Calculated properties

ωB97M-V//r²SCAN+rVV10 gives acetylacetone (enol) adsorbed on InP(100)-(2×2), ending in P dimers with one H each (coverage 0.72 per nm², intact) (remark: not checked against measurements) an E$_{ad}$ (negative values indicate attraction to the surface) of -0.93 eV. ωB97M-V//ωB97X-D3(BJ) gives gaseous IrH(OH)Cl3 (remark: strong spin-orbit coupling is left out) a singlet–triplet energy difference (singlet minus triplet) of 15.1 kJ/mol. r²SCAN on r²SCAN+rVV10 geometries predicts that an N atom (bonded to 2 C, and to Al of the surface) of intact adsorbed pyridine on bare (1$\bar{1}$02) surface of α-Al$_2$O$_3$ (coverage 0.82 per nm²) has a Bader effective charge of nitrogen in the ground state of -1.44 e, a Bader charge on N in the core-hole state, including the charge of the hole of -1.26 e and a core-hole-induced increase in the adsorbate's Bader electron count (overestimates CT) of 0.14. G0W0@ωB97X-D3(BJ)//ωB97X-D3(BJ) gives gaseous SOCl2 (name: thionyl chloride) (remark: not checked against measurements) an electron binding energy of occupied level 10, numbered downward from the highest with degenerate levels taken together of 21.5 eV, an electron binding energy of occupied level 11, numbered downward from the highest with degenerate levels taken together of 26.2 eV, an electron binding energy of occupied level 12, numbered downward from the highest with degenerate levels taken together of 27.5 eV and an electron binding energy of occupied level 13, numbered downward from the highest with degenerate levels taken together of 33.8 eV. r2SCAN meta-GGA gives S on Si's site next to S on Si's site in diamond cubic Si (space group Fd-3m) (net spin 0 μB at charge +2 and 1 μB at charge +1) (remark: depends on the cell's size; such barriers missed their lab check, and real ones can be far lower) an activation barrier for capture of an electron at charge +2, Marcus model of 1.31 eV, a classical activation energy for hole capture at charge +1, from the CC diagram of 1.72 eV and an E$_b$ (Marcus), hole capture, q = +1 of 2.25 eV. r2SCAN meta-GGA gives Ir on N's site in Nb4N3 (space group I4/mmm) (the lowest of the inequivalent sites) a Bader charge on Ir of -1.68 e, an Ir magnetic moment of 0 μ_B, a defect relaxation volume of 16.2 Å^3, a shortest iridium-niobium distance of 2.40 Å and a shortest iridium-nitrogen distance of 3.12 Å. RPBE//rev-vdW-DF2 predicts that Al(CH3)2Cl adsorbed on Al-terminated RuAl(100) precovered with 11.2 CO per nm² (1.07 nm² cell) (remark: the same calculation in rev-vdW-DF2 missed its lab check on clean surfaces; it binds differently on the clean surface) has an adsorption energy difference from the bare surface (positive if weaker) of 1.01 eV. LAK with a full core hole on r²SCAN geometries gives an O atom (neighbours Ga at 1.88 Å (which has 5 O), Zn at 1.90 Å (4 O), In at 2.27 Å (5 O), Zn at 2.28 Å (5 O)) in amorphous phase of In-Ga-Zn-O with 2:3:1 cation stoichiometry (defect-free, quenched sample 1, 1 eV broadening, energy scale calibrated to ZnO's measured peak) (remark: not checked against measurements; a learned potential made the glass) an O K-edge absorption cross section at the 1st of 3 peaks of 0.98 Mb, an O K-edge XAS peak cross-section (peak 2 of 3) of 0.60 Mb and an O K-edge NEXAFS cross section at the 3rd of 3 maxima of 0.58 Mb. r²SCAN+rVV10 predicts that a C atom (bonded to 2 H, N and C; C-N 1.49 Å, C-C 1.52 Å) of intact adsorbed SiH2(NEt2)2 on bare β-Si3N4(0001) (coverage 0.67 per nm²) (remark: the surface is metastable, as it has a lower form; partly dissociated, with a bond stretched by over 18%; at best metastable, as a reacted form is lower) has a distance from C to its nearest bonded H neighbour of 1.08 Å, a C-H bond length (max) of 1.09 Å and a height relative to the topmost heavy atom of the surface before adsorption of 2.1 Å. r²SCAN+rVV10 predicts that one Ar atom in amorphous SiOₓ with x = 1.5 (modelled as Si44O66) (at one cell's lowest site, centred 3.26 Å from the nearest atom of the undisturbed glass, closest contact Ar to O 3.27 Å, at rest) (remark: the glass is a bond-switching model) has a highest harmonic frequency of the guest (host atoms fixed) of 70 cm^-1, a harmonic vibrational frequency of the guest's 2nd highest mode with the glass atoms frozen of 50 cm^-1 and a 3rd highest harmonic frequency of the guest (host atoms fixed) of 40 cm^-1. LAK on r²SCAN geometries gives CdS:Br (wurtzite, P6₃mc) with Br replacing 2.78% of the S atoms (5.5×10²⁰ cm⁻³) (periodic array of neutral dopants, at the undoped r2SCAN+rVV10 lattice, no spin-orbit coupling) (remark: not checked against measurements) a free electrons per dopant of 1. r²SCAN on HSE06 geometries predicts that Hg$_\text{Mg}$ in rock-salt magnesium oxide (charge -1, spin 1/2, about Oh symmetry, nucleus: Mg with 6 O at 2.10 to 2.11 Å, 5.15 Å from the atom with the most spin, mean of 24 alike) (remark: the isotropic part lacks core polarization) has an isotropic hyperfine constant a(²⁵Mg) of -0.57 MHz and a ²⁵Mg axial hyperfine parameter b (A∥ = a + 2b) of -0.03 MHz. LAK ΔSCF on r²SCAN geometries gives a Zn atom (with a share of the trapped electrons; neighbours O at 1.90, 2.08 and 2.35 Å; nearest metal Ga at 2.42 Å; 2.07 Å from the defect) at an O vacancy holding one H (charge -1; as H on metal; the missing O was bonded to 1 In, 1 Ga and 2 Zn; nearest metals Ga at 2.0 Å, Zn at 2.1 Å, Zn at 2.1 Å, In at 2.5 Å and Ga at 3.3 Å) in amorphous phase of In-Ga-Zn-O with 3:1:2 cation stoichiometry (remark: not checked against measurements; a learned potential made the glass; it may ionize in a larger cell; metals trap two of the electrons, and in HSE06 such forms are almost never as stable as charge +1; without the cell's charged background, about 0.2 eV higher per unit of positive charge) a XPS chemical shift ΔE$_b$ of the Zn 2p level relative to its mean in the defect-free film of -0.12 eV. PBEsol on HSE06 geometries predicts that Si$_\text{Ga}$–Si$_\text{Ga}$ in cubic gallium phosphide (charge +1, spin 1/2, about C2v symmetry, nucleus: P with 4 Ga at 2.34 to 2.36 Å, 5.9 Å from the atom with the most spin, mean of 2 alike) (remark: the isotropic part lacks core polarization; in a test radical the isotropic part was over 25% off the all-electron value) has an isotropic hfcc a(³¹P) of 94.5 MHz and a b(³¹P) (A∥ = a + 2b) of 3.55 MHz. HISS predicts that P on Si's site near the interface of SiO2 on Si(001) (model 3) (7.7 Å into the Si from interface 1) (remark: one site in one model; the same calculation in HSE06 missed its lab check) has an energy of the +1/0 charge transition level above the valence-band maximum of silicon of 1.39 eV. HSE06 on r²SCAN geometries gives an O atom (bonded to 1 In, 1 Ga and 1 Zn at 1.82 to 2.08 Å) in amorphous phase of In-Ga-Zn-O with 1:4:1 cation stoichiometry (defect-free, quenched sample 8) (remark: such values missed their lab check; a learned potential made the glass) a C_Q (e²qQ/h) of ¹⁷O of 5.00 MHz. HSE06 hybrid DFT gives a Ga atom (bonded to 5 O at 1.81 to 2.21 Å; 3.7 Å from the defect's centre; 0.9 Å into the amorphous InGaZnO4 from the interface) at C on O's site with added H (charge +7; 4.6 Å into the amorphous InGaZnO4 from the interface) in a stack of amorphous Al2O3 on amorphous InGaZnO4 (remark: one small model of the interface; includes a wider rearrangement of the stack; an unsure alignment; atoms move off their sites) a q_Ga (IAO, ground state) of 1.20 e. DD-PBE0 on r²SCAN geometries predicts that an extra Co atom in amorphous sp²-bonded BN (Fermi level at mid-gap) (remark: not checked against measurements; the glass is a bond-switching model; no lower charge was tried; the guest binds to a flaw of the glass in some cells) has a minimum-energy charge state q of -1 e. harmonic transition-state theory on optB88-vdW//rev-vdW-DF2 predicts that the reaction Ru(EtCp)(dmpd)* → Ru(CH3C(CH)CHC(CH2)CH3)(EtCp)* + H* on Ru(10-15) precovered with 5.9 CO per nm² (1.69 nm² cell, dmpd: 2,4-dimethylpentadienyl) (remark: the same calculation in rev-vdW-DF2 missed its lab check on clean surfaces' barriers; the barrier may be too high, as the path starts above the reactants' lowest state; any barrier to entering the layer is left out; may be too fast, as any rise to the separated fragments isn't counted) has a log10 γ (reaction probability per gas-phase collision with the surface, no blocking by the layer, 300 °C) of 0.0. BEEF-vdW on rescaled rev-vdW-DF2 geometries predicts that Si-terminated Mo$_3$Si(110) with one Mo atom 4.1 Å below the surface replaced by Pd (remark: the same calculation in rev-vdW-DF2 missed its lab check on pure metals) has a substitution energy E$_{sub}$ (Pd on the Mo site, elemental solid reference states) of 1.35 eV. DD-PBE0 on HSE06 geometries predicts that Mg on Hf's site next to Si on Hf's site in HfO2 (space group Pca21) (charge -1, spin 1/2, about C1 symmetry, nucleus: O with 1 Si at 1.75 Å and 1 Hf at 2.44 Å, with the most spin) (remark: this charge is never the stable one; the electron may be partly the host's own) has a Fermi contact hyperfine coupling a$_{iso}$ of ¹⁷O of -46.2 MHz, a ¹⁷O dipolar hyperfine coupling T (A∥ = a$_{iso}$ + 2T) of -114 MHz, an electric quadrupole interaction constant eQV_zz/h of O-17 of -11.0 MHz and a Voronoi spin population of the atom of 0.722 electrons. r²SCAN ΔSCF predicts that Hf$_\text{Ga}$–Be$_\text{Ga}$ in β-gallium oxide (space group C2/m, no. 12) (charge 0, on the Ga site with 6 O at 1.94 to 2.08 Å and the Ga site with 4 O at 1.84 to 1.87 Å, atom: Be with 4 O at 1.63 to 1.74 Å, part of the defect) (remark: such values missed their lab check, which had only other elements; functionals differ on Be's initial-state shifts) has a Be 1s BE shift due to initial-state effects, relative to the Be-on-Ga defect at q = -1 of 0.51 eV and a final-state screening term in ΔE$_B$(Be 1s) relative to Be_Ga(q = -1) of -0.03 eV. transition-state theory on PBEsol with r²SCAN+rVV10's prefactor gives one Pt adatom on strained Ta(110) (ε$_{xx}$ = ε$_{yy}$ = +3%) (remark: not checked against measurements) a Γ$_{hop}$ per path in the easiest direction at 25 °C of 0.90 s⁻¹, a Γ$_{hop}$ per path in the easiest direction at 100 °C of 240 s⁻¹, a Γ$_{hop}$ per path in the easiest direction at 250 °C of 140000 s⁻¹ and a Γ$_{hop}$ per path in the easiest direction at 400 °C of 4.6e+06 s⁻¹. RPBE//rev-vdW-DF2 predicts that the dissociation of adsorbed SiBrCl to adsorbed SiBr and Cl on Sc/Si-terminated ScSi(010) (unit cell with c < a < b) (remark: the barrier may be far too high, as the path may not begin at the reactant's lowest pose; the saddle is mainly another motion than the bond's breaking) has an energy barrier for the surface reaction from the adsorbed initial state of 0.40 eV. r²SCAN-D4//ωB97X-D3(BJ) predicts that the entrance-channel complex of the gas-phase NbI$_5$ + SiH(CH$_3$)$_3$ → NbHI$_4$ + SiI(CH$_3$)$_3$ exchange reaction (singlet) (remark: not checked against measurements) has a H − H(separated reactants) at 298 K of -40.1 kJ/mol. binary-encounter-Bethe (BEB) theory on Hartree-Fock orbitals with an ωB97M-V threshold predicts that gaseous AsH2(SiH3) (name: (silyl)arsine) (remark: this method missed its lab check) has a maximum of the total ionization cross section σ$_{ion}$(E) for electron collisions of 9.27 Å². harmonic transition-state theory on rev-vdW-DF2 gives the reaction RhO(Cp)* → RhO* + (Cp)* on Rh(100) (remark: this method missed its lab check on barriers; a bond is so stretched that an adsorbate may be little more than its pieces) a log10(k$_f$/s⁻¹) at 200 °C of 5.4, a log10(k$_f$/s⁻¹) at 300 °C of 6.6 and a log10(k$_f$/s⁻¹) at 400 °C of 7.5. r2SCAN meta-GGA predicts that an O atom (bonded to 3 In and 1 Zn; 3.03 Å from the defect) at an O vacancy holding one H (charge +1; as H on metal; the missing O was bonded to 3 In and 1 Zn; nearest metals In at 2.3 Å, In at 2.4 Å, In at 2.4 Å, Zn at 2.7 Å and In at 2.9 Å) in In-Zn-O in the amorphous phase (In:Zn at. ratio 2:1) (remark: not checked against measurements; a learned potential made the glass; the structure isn't a minimum in HSE06; includes a lasting rearrangement of the glass; without the cell's charged background, about 0.2 eV higher per unit of positive charge; with the core hole its sign may differ) has an initial-state O 1s core-level shift (CLS) from the mean O binding energy in the defect-free film of 0.26 eV and an initial-state O 1s core-level binding energy shift relative to the same atom in the defect-free structure of -0.05 eV. ωB97X-D3(BJ) gives the transition state of the gas-phase protolysis Al(N(CH3)2)3 + PH3 → Al(N(CH3)2)2(PH2) + HN(CH3)2 (singlet path) an absolute value of the imaginary frequency of 1274 cm^-1, a d(Al–H) of the additional bond between the reactants of 1.93 Å, an Al–H Mayer BO (additional inter-reactant bond) of 0.15 and a net Hirshfeld charge on the first reactant moiety of 0.04 e. r2SCAN meta-GGA predicts that a Zn atom (bonded to 5 O; to 4 O without the defect; 3.84 Å from the defect) at interstitial H (charge -1; as a hydroxyl; nearest metals In at 2.5 Å, In at 2.6 Å, In at 2.7 Å, In at 2.7 Å and In at 3.0 Å) in amorphous In-Ga-Zn oxide (In:Ga:Zn = 10:1:1) (remark: such values missed their lab check; a learned potential made the glass; it may ionize in a larger cell; metals trap two of the electrons, and in HSE06 such forms are almost never as stable as charge +1; includes a lasting rearrangement of the glass) has a ⁶⁷Zn quadrupolar coupling constant C_Q of -9.6 MHz and an EFG asymmetry parameter η of 0.60. DD-PBE0 on HSE06 geometries gives Y$_\text{Zr}$ in monoclinic zirconia (charge 0, spin 1/2, about C1 symmetry, nucleus: O with 3 Zr at 2.05 to 2.16 Å, 2.7 Å from the atom with the most spin) (remark: a lower, rearranged state exists) a Fermi contact hyperfine coupling a$_{iso}$ of ¹⁷O of -2.58 MHz, a ¹⁷O dipolar hyperfine coupling T (A∥ = a$_{iso}$ + 2T) of -5.09 MHz, an electric quadrupole interaction constant eQV_zz/h of O-17 of -0.48 MHz and a Voronoi spin population of the atom of 0.028 electrons. LAK on r²SCAN geometries predicts that an In atom (neighbours O at 2.09, 2.09, 2.13, 2.15, 2.29 and 2.48 Å; nearest metal Zn at 2.98 Å; 3.23 Å from the defect) at interstitial H (charge +1; as a hydroxyl; nearest metals In at 2.7 Å, Zn at 2.7 Å, Zn at 2.8 Å, In at 2.8 Å and In at 2.9 Å) in amorphous phase of In-Ga-Zn-O with 4:1:1 cation stoichiometry (remark: such values missed their lab check, which had only other elements; a learned potential made the glass) has a ¹¹⁵In C_Q of -175 MHz and an EFG asymmetry parameter η of 0.56.